Simulation summary

[PBE+D3(BJ)] BiSbTe₃ in P2/m: energy of formation = -0.16 eV/atom
[PBEsol] AsCdIZn in R3m: energy of formation = -0.23 eV/atom
[PW91] GeSc₂Se₂Te₂ in Imm2 (remark: doubtful: it includes the strain energy of another functional's geometry): energy of formation = -0.97 eV/atom
[PBEsol] AgC₄Li₃Mg₂O₁₂ in P1: energy of formation = -1.85 eV/atom